Simulation summary

r²SCAN+rVV10 on rescaled r²SCAN geometries gives Cl trapped at a vacancy of Au in cubic AuAl₂ in Fm-3m (Cl at a site neighboring 8 Al) (remark: not checked against measurements; it has a very soft mode at the vacancy, so its vibrations are rough) a binding energy of interstitial Cl to the vacancy (positive if they attract, with zero-point energy from r2SCAN) of 2.89 eV.